{"formula": "MgTi3Co4", "sg": "R-3m, #166", "case": "v_Ti⁰ (8-fold site), 32-atom supercell, elemental reference states", "xc": "DFT-PBEsol", "defect formation energy [eV]": 3.2}
{"formula": "Ca3AuIn3Ge2", "sg": "P31m, #157", "case": "H_i⁰, 27-atom supercell, elemental reference states", "xc": "rev-vdW-DF2", "remark": "doubtful: it includes the strain energy of another functional's geometry", "defect formation energy [eV]": 0.5}
{"formula": "Y3PdAuAgIn3", "sg": "P3, #143", "case": "Y_In⁰, 27-atom supercell, elemental reference states", "xc": "DFT (r2SCAN)", "defect formation energy [eV]": 0.9}
{"formula": "Ga4Al2PAs5", "sg": "Pm, #6", "case": "v_Al⁰ (site 2 of 2), 24-atom supercell, elemental reference states", "xc": "hybrid DFT (HSE06)", "remark": "doubtful: it includes the strain energy of another functional's geometry", "defect formation energy [eV]": 4.8}
{"formula": "Cs2Ni3S4", "sg": "Fmmm, #69", "case": "v_S⁰, 36-atom supercell, elemental reference states", "xc": "r2SCAN+rVV10", "defect formation energy [eV]": 2.9}
{"formula": "SnGe5Te6", "sg": "Pm", "case": "neutral Te interstitial, 24-atom cell, from the pure elements", "xc": "DFT (r2SCAN)", "defect formation energy [eV]": 2.4}
{"formula": "YSc3Cu4", "sg": "P4/mmm", "case": "neutral Sc vacancy (site 2 of 3), 32-atom cell, from the pure elements", "xc": "BEEF-vdW", "remark": "doubtful: it includes the strain energy of another functional's geometry", "defect formation energy [eV]": 1.7}
{"formula": "Ba3RuFe2O9", "sg": "P-3m1", "case": "neutral Fe vacancy, 30-atom cell, from the pure elements", "xc": "r2SCAN+rVV10", "defect formation energy [eV]": 4.6}
{"formula": "Ir7Al", "sg": "Fm-3m, #225", "case": "v_Ir⁰ (next to 12 Ir), 32-atom cell, Al-rich growth conditions", "xc": "revTPSS", "remark": "doubtful: it includes the strain energy of another functional's geometry", "defect formation energy [eV]": 2.9}
{"formula": "Sc6InAlN8", "sg": "P-42m, #111", "case": "v_Sc⁰ (site 3 of 3), 32-atom supercell, elemental reference states", "xc": "LAK", "remark": "doubtful: it includes the strain energy of another functional's geometry", "defect formation energy [eV]": 10.9}
{"formula": "Sr2MgIr4Ge3", "sg": "P-4m2", "case": "neutral H interstitial, 30-atom cell, from the pure elements", "xc": "DFT (r2SCAN)", "defect formation energy [eV]": 0.1}
{"formula": "HfTiNi2Si2", "sg": "R3m", "case": "neutral Ni vacancy (next to 3 Hf, 4 Si and 1 Ti), 24-atom cell, from the pure elements", "xc": "hybrid DFT (HSE06)", "remark": "doubtful: it includes the strain energy of another functional's geometry", "defect formation energy [eV]": 1.9}
{"formula": "In2Ga5As2Sb5", "sg": "Imm2, #44", "case": "As_Sb⁰ (next to 4 Ga), 28-atom supercell, elemental reference states", "xc": "r2SCAN+SOC", "remark": "doubtful: it includes the strain energy of another functional's geometry", "defect formation energy [eV]": -0.2}
{"formula": "Nb2Mn3Ge", "sg": "R-3m, #166", "case": "v_Ge⁰, 24-atom supercell, elemental reference states", "xc": "PET-OMat-S (machine-learned potential)", "defect formation energy [eV]": 3.5}
{"formula": "Ga5AlAs2Sb4", "sg": "Cm, #8", "case": "H_i⁰, 36-atom supercell, elemental reference states", "xc": "DFT-PBEsol", "defect formation energy [eV]": 1.0}
{"formula": "ordered Mg0.5Cd0.5S", "sg": "P3m1, #156", "case": "Mg_Cd⁰ (site 1 of 2), 32-atom supercell, elemental reference states", "xc": "SevenNet-l3i5 (machine-learned potential)", "defect formation energy [eV]": -1.5}